Calculated properties

formula, space group, system, theory, remark, quadrupole interaction constant eQV_zz/h for zirconium-91 [MHz]
monoclinic zirconia, P2_1/c, "substitutional Mo on the Zr site, charge -1, spin 3/2, about C1 symmetry, nucleus: Zr with 7 O at 2.06 to 2.27 Å, 3.18 Å from the atom with the most spin", PBEsol on HSE06 geometries, not checked against measurements, -21.2